Q: What does PBEsol+DMFT at 600 K with a fixed double counting, paramagnetic give for TiGeSi (Cmcm)?
A: The paramagnet's gap by DMFT is 0.0 eV, the mass enhancement by DMFT is 1.13, the electronic heat capacity coefficient γ by DMFT, per formula unit is 2.0 mJ/(mol K²), the largest instantaneous local moment along one axis by DMFT is 1.64 μB and the paramagnet's largest lasting local moment along one axis by DMFT is 0.06 μB.

Task: estimate the vdW-DF-cx result for Tl2Ag2GeTe4 (No. 42).
Answer: formation energy -0.12 eV/atom

Q: What does r2SCAN+U give for TlCr3O8 (No. 12)?
A: The net magnetic moment is 0.00 μB/atom.

Task: estimate the r2SCAN+DMFT at 600 K, paramagnetic result for MgNi4O8 (R-3m).
Answer: largest instantaneous local moment along one axis by DMFT 1.87 μB, paramagnet's largest lasting local moment along one axis by DMFT 1.83 μB and gap of the paramagnet by DMFT 1.2 eV

Task: estimate the DFT-r2SCAN result for Hf5Si3 (No. 193).
Answer: density 11.08 g/cm³, energy above competing phases 37 meV/atom, cohesive energy 6.56 eV/atom and states at Fermi level 0.36 per eV per atom
In experiments on it, the density is 10.837 g/cm³ (X-ray).

Task: estimate the DFT-HSE06 result for Ba8Y4CuMo3O24 (No. 87).
Answer: volume 14.8 Å³/atom

Q: What does DFT-r2SCAN give for a Ti2Ni3Zn(10-13) slab (No. 164)?
A: The surface energy is 1.98 J/m2.

Q: What does HSE06 fit to orders give for VO (Pmmn) (transition: Néel)?
A: The mean-field Néel temperature by the fit to orders in HSE06 is 1183 K, the Curie-Weiss temperature by the fit to orders in HSE06 is -2323 K, the magnon bandwidth by the fit to orders in HSE06 is 230 meV and the magnon speed by the fit to orders in HSE06 is 64.0 km/s.

Task: estimate the DFT-r2SCAN result for a Fe5Co4Ge(310) slab (No. 12).
Answer: surface energy 2.46 J/m2

Task: estimate the DFT-HSE06 result for CsLaTe2 (No. 166).
Answer: calculated band gap 2.21 eV

Task: estimate the DFT-r2SCAN result for a Zr4Zn2O(021) slab (No. 55).
Answer: surface energy 1.03 J/m2

Task: estimate the DFT-HSE06 result for AgZn2GaS4 (No. 82).
Answer: calculated least direct gap 2.49 eV

Q: What does r2SCAN+U give for Li5Ni2Fe5O12 (No. 10)?
A: The density is 4.73 g/cm³ and the energy above competing phases is 28 meV/atom.

Q: What does r2SCAN+rVV10 give for a CaSc2Te4(001) slab (No. 10)?
A: The surface energy is 0.57 J/m2.

Q: What does DFT-r2SCAN give for SrCa3Ru4O12 (Pm)?
A: The density is 5.78 g/cm³, the energy above competing phases is 8 meV/atom, the cohesive energy is 5.42 eV/atom and the states at Fermi level is 0.34 per eV per atom.

Q: What does r2SCAN+rVV10 give for InN (F-43m)?
A: The net magnetic moment is 0.00 μB/atom.